First-principles data

Formula  Symmetry  Functional  Result
GdSb2O4Cl  P4/mmm, #123  hybrid DFT (HSE06)  calculated band gap E_g 1.7 eV
Mn5FeCo6  Cmmm  DFT (r2SCAN)  modulus of rigidity (G) 115 GPa; Young's modulus of elasticity 291 GPa; Poisson's ratio ν 0.27; calculated density 8.26 g/cc; B 208 GPa; A^U 0.21
ZrCo2Zn  Fm-3m  DFT (r2SCAN)  net magnetization 0.0 μB per atom
AgFeP2O7  P21/c  r2SCAN+U  mean combined spin moment of each Fe atom and the polarization it induces 5 μ_B
LaFeGa3  Pm-3m, #221  DFT (r2SCAN)  bare intraband plasma frequency ħω_p 1.87 eV; lowest plasmon excitation energy 13.40 eV; absorptance averaged over the solar spectrum in the opaque limit 47 %; light transmittance τ_v of a 10 nm layer 26 %; average interband contribution to Im(ε) in the 800–2500 nm range 32
CsAl3P6O20  Aea2, #41  DFT (r2SCAN)  hull distance 4 meV/atom; atomization energy per atom 5.63 eV/atom; calculated density 2.92 g/cc
AgGaCr4Se8  F-43m, #216  r2SCAN + SOC  Ag orbital moment for magnetization along the a axis 0.004 μ_B; Cr orbital moment for magnetization along the a axis -0.005 μ_B
Ba2GaSbAs  P21/m, #11  r2SCAN+rVV10  bulk resistivity times mean free path along the axis where the product is largest 412 ×10⁻¹⁶ Ω m²